Computed values

Compound; Space group; Theory; Result
GdLa5N6; P1; DFT (r2SCAN); "nearest neighbours (Gd–N) 2.35 Å; nearest neighbours (La–N) 2.47 Å"
AlY6S3; P21/m; r2SCAN+rVV10; "nearest neighbours (Y–S) 2.69 Å; nearest neighbours (Y–Al) 2.98 Å"
ordered PdIn0.5Ga0.5; P21; DFT (r2SCAN); "nearest neighbours (Pd–Ga) 2.56 Å; nearest neighbours (Pd–In) 2.69 Å"
V2Cu2O7; P-1; DFT (r2SCAN); "nearest neighbours (V–O) 1.66 Å; nearest neighbours (Cu–O) 1.88 Å"
VPdMnSe4; Cm; DFT (r2SCAN); "nearest neighbours (V–Se) 2.49 Å; nearest neighbours (Pd–Se) 2.56 Å; nearest neighbours (Mn–Se) 2.61 Å"
AuCuKBr6; P1; r2SCAN+rVV10; "nearest neighbours (Cu–Br) 2.35 Å; nearest neighbours (Au–Br) 2.43 Å; nearest neighbours (K–Br) 3.17 Å"
BiZr5; Cmmm; DFT (r2SCAN); "nearest neighbours (Zr–Bi) 3.11 Å; nearest neighbours (Zr–Zr) 3.11 Å"
HgLa2I6; P-31m; r2SCAN+rVV10; "nearest neighbours (La–I) 3.17 Å; nearest neighbours (Hg–I) 3.64 Å"
Ti2O3F; Pmn21; r2SCAN+U; "nearest neighbours (Ti–O) 1.86 Å; nearest neighbours (Ti–F) 2.11 Å"
Pd3Sb2S2; I213; DFT (r2SCAN); "nearest neighbours (Pd–S) 2.34 Å; nearest neighbours (Pd–Sb) 2.71 Å"
Sr5Al5Sb; P-6m2; DFT (r2SCAN); "nearest neighbours (Al–Al) 2.71 Å; nearest neighbours (Sr–Al) 3.32 Å; nearest neighbours (Sr–Sb) 3.36 Å"
Rh5MnB2; Immm; DFT (r2SCAN); "nearest neighbours (Rh–B) 2.12 Å; nearest neighbours (Mn–Rh) 2.77 Å"
Ga4BeRh5; P4/mmm; DFT (r2SCAN); "nearest neighbours (Rh–Be) 2.49 Å; nearest neighbours (Rh–Ga) 2.54 Å"
Sc3ZrSb2; P-4m2; DFT (r2SCAN); "nearest neighbours (Sc–Sb) 2.94 Å; nearest neighbours (Sc–Zr) 2.99 Å"
AgK3Ge4; Pmmn; DFT (r2SCAN); "nearest neighbours (Ge–Ge) 2.53 Å; nearest neighbours (Ag–Ge) 2.64 Å; nearest neighbours (K–Ag) 3.26 Å"
Mo2NiPt; Pmmn; DFT (r2SCAN); "nearest neighbours (Mo–Mo) 2.66 Å; nearest neighbours (Ni–Pt) 2.66 Å"
PuCaO4; R-3m; DFT (r2SCAN); "nearest neighbours (Pu–O) 1.94 Å; nearest neighbours (Ca–O) 2.39 Å"
LaN3O9; P21/c; r2SCAN+rVV10; "nearest neighbours (N–O) 1.23 Å; nearest neighbours (La–O) 2.47 Å"
TiNb2Pt; Ama2; DFT (r2SCAN); "nearest neighbours (Ti–Nb) 2.55 Å; nearest neighbours (Nb–Nb) 2.57 Å; nearest neighbours (Ti–Pt) 2.83 Å"
C14H17ClN2OS2; P-1; r2SCAN+rVV10; nearest neighbours (C–Cl) 1.74 Å
ScTmO2Te; P21/m; DFT (r2SCAN); "nearest neighbours (Sc–O) 2.05 Å; nearest neighbours (Tm–O) 2.19 Å; nearest neighbours (Sc–Te) 3.00 Å"
SnAgSi2Te6; C2/c; r2SCAN+rVV10; "nearest neighbours (Si–Te) 2.51 Å; nearest neighbours (Ag–Te) 2.74 Å; nearest neighbours (Sn–Te) 3.06 Å"
Co5ZrB2; Immm; DFT (r2SCAN); "nearest neighbours (Co–B) 2.08 Å; nearest neighbours (Zr–B) 2.62 Å"
NpNiAg2O6; R-3; r2SCAN+U; "nearest neighbours (Np–O) 2.02 Å; nearest neighbours (Ni–O) 2.04 Å; nearest neighbours (Ag–O) 2.25 Å"